formula, theory, E_v(MgSb2O6) - E_v(ThO2) [eV], E_c(MgSb2O6) - E_c(ThO2) [eV]
tetragonal MgSb2O6(001)/cubic ThO2(111) heterointerface, r2SCAN+rVV10 with HSE06 band edges, -0.41, -3.17